Calculated properties

Task: estimate the B3LYP-D4/C-PCM with no outer waters result for the [Cr(NO3)(OH)(H2O)4]⁺ cation in water (octahedral, quartet, ligand bound by 1 O; ligand, in any protonation state: nitrate) (remark: a structure keeps a stray imaginary mode).
Answer: O-H bond length of the most positive H 0.973 Å, zero-point energy 343.2 kJ/mol and coordination number of Cr 6

Q: What does B3LYP-D4/C-PCM with no outer waters give for [Ce(C3H6NO2)(H2O)6]²⁺(aq) (distorted dodecahedral, doublet, ligand bound by 2 carboxyl O; ligand, in any protonation state: β-alaninate)?
A: The O-H bond length of the most positive H is 0.971 Å, the zero-point energy is 625.7 kJ/mol and the coordination number of Ce is 8.

Q: What does B3LYP-D4/C-PCM with no outer waters give for aqueous [Ti(C6H6O7)(OH)(H2O)2]⁺ (distorted octahedral, singlet, ligand bound by 1 alcohol O and 2 carboxyl O, protonated at carboxyl O ×2; ligand, in any protonation state: citrate)?
A: The O-H bond length of the most positive H is 0.972 Å, the zero-point energy is 507.0 kJ/mol and the coordination number of Ti is 6.

Task: estimate the B3LYP-D4/C-PCM with no outer waters result for aqueous [Fe(C3H4N2)2(H2O)4]²⁺ (octahedral, quintet, ligand bound by 2 ring N, protonated at ring N ×2; ligand, in any protonation state: imidazole).
Answer: O-H bond length of the most positive H 0.971 Å, zero-point energy 639.4 kJ/mol and coordination number of Fe 6

Q: What does B3LYP-D4/C-PCM with no outer waters give for the neutral complex [Te(C2HO4)(OH)3] in water (seesaw, singlet, ligand bound by 1 carboxyl O, protonated at carboxyl O; ligand, in any protonation state: oxalate)?
A: The O-H bond length of the most positive H is 0.981 Å, the zero-point energy is 203.2 kJ/mol and the coordination number of Te is 4.

Q: What does B3LYP-D4/C-PCM with no outer waters give for [CoBr(H2O)5]²⁺(aq) (geometry: octahedral, multiplicity: 1) (remark: a species may have a lower form)?
A: The O-H bond length of the most positive H is 0.976 Å, the zero-point energy is 344.3 kJ/mol and the coordination number of Co is 6.